Computed values

AgAlP2SeS5 (P1) | HSE06+D3 | volume 21.1 Å³ per atom
rhombohedral MgLa2MnO6 (R-3) | PBEsol+DMFT | largest lasting moment of a d shell in the paramagnet 2.913 μB | largest instantaneous moment of a d shell 3.120 μB
rhombohedral WRu2Co (R-3m) | PET-OMat-S (machine-learned potential) | elastic constant C44 106.9 GPa | Poisson's ratio (Hill average) 0.297 | longitudinal speed of sound in a polycrystal 5.432 km/s | transverse speed of sound in a polycrystal 2.918 km/s | elastic Debye temperature 403.5 K
NaCN (R3m) | HSE06 | mean electron mass 1.04 electron masses
spinel nickel orthogermanate, -3% uniaxial deformation along [110] | vdW-DF2 | largest spin moment on one atom 1.572 μB | energy relative to the unstrained cell 6.127 meV/atom | uniaxial stress, positive in tension -6.010 GPa [observed: unstrained Ni2GeO4 (cubic, Fd-3m): ordered moment = 2.2 μB (for Ni, 4.2 K)]
orthorhombic Pt2Fe5Pd (Imm2) | HISS | density of states within about 0.2 eV of the Fermi level 0.301 states/eV per atom | spin polarisation near the Fermi level -21.97 % | largest spin moment on one atom 3.349 μB
cubic trimanganese silicide (Pm-3n) | PET-OMat-S (machine-learned potential) | shear modulus (Hill average) 122.0 GPa | Young's modulus (Hill average) 303.8 GPa | elastic constant C11 374.3 GPa | elastic constant C12 111.1 GPa | elastic constant C44 115.9 GPa | Poisson's ratio (Hill average) 0.245
tetragonal GdCoPb5 (P4/mmm), -1% (001) biaxial strain | PBEsol | density of states within about 0.2 eV of the Fermi level 0.707 states/eV per atom | spin polarisation near the Fermi level -22.79 % | largest spin moment on one atom 6.920 μB | energy relative to the unstrained cell 1.501 meV/atom | mean in-plane stress, positive in tension -0.899 GPa
hexagonal CsRbPdGe2 (P-6m2) | PBEsol (remark: without LO-TO splitting) | top optical phonon 379 cm⁻¹
monoclinic Ag3CrH6 (C2/m) | PBEsol | mean distance from the Ag site to its first shell of neighbours 2.044 Å
trigonal NaLi2AcP2 (P-3m1) | r2SCAN | calculated band gap 1.21 eV
monoclinic C6H5N3OS (P21), at p = 4 GPa | vdW-DF-cx | calculated smallest direct gap 2.481 eV
rhombohedral VFe5Al2 (R-3m) | HISS (remark: doubtful: the run may have ended in a false, metastable or unconverged electronic or spin state) | net moment 0.60 μB per atom
orthorhombic Cd2STe (Pmc21) | r2SCAN | volume 30.0 Å³ per atom
Zr2PtS6 (P-31m) | HSE06+D3 | calculated smallest direct gap 2.264 eV | median energy of the optical transitions 4.917 eV
tetragonal Fe6GaTl (P4/mmm) | r2SCAN | net moment 1.92 μB per atom
monoclinic HfMnAu6 (C2/m), ε = +3.6% along [010], all other strain components zero | r2SCAN | calculated band gap 0.00 eV
hexagonal UPt2Sn (P63/mmc), +0.8% (0001) biaxial strain | HSE06 (remark: doubtful) | energy relative to the unstrained cell 0.752 meV/atom | mean in-plane stress, positive in tension 1.034 GPa
tetragonal Mn4Fe2GeSi (P-4m2), -2.4% (001) biaxial strain | MACE-MPA-0 (machine-learned potential) | volume 11.2 Å³ per atom
tetragonal Zr4W (I4/m) | HSE06 | elastic constant C33 210.2 GPa | elastic constant C44 43.58 GPa | Poisson's ratio (Hill average) 0.331 | longitudinal speed of sound in a polycrystal 4.190 km/s | transverse speed of sound in a polycrystal 2.107 km/s | elastic Debye temperature 252.0 K
PbMn2N3 (Cmcm) | r2SCAN | density 7.212 g/cm³ | mean distance to the nearest neighbour 1.975 Å | lattice constant a 7.232 Å | lattice constant b 9.637 Å | lattice constant c 4.745 Å | mean distance from the Pb site to its 18 nearest neighbours 3.180 Å
tetragonal Ru5Co3PtNi (P4mm) | WC (remark: doubtful: it includes the strain energy of another functional's geometry) | energy of formation 0.14 eV per atom
IrRh2Co2Ni3 (Fmmm) | SOGGA (remark: doubtful: it includes the strain energy of another functional's geometry) | energy of formation 0.05 eV per atom
tetragonal P3Cl14Br (I4/m) | r2SCAN | mean electron mass 0.83 electron masses